Simulation summary

RPBE//rev-vdW-DF2 gives the surface step CH3C(CH)CC(CH)CH3* + O* → CH3C(C)CC(CH)CH3* + OH* on the (10-11) face of ruthenium (remark: not checked against measurements) a reaction energy at infinite separation of the adsorbed species of 0.36 eV.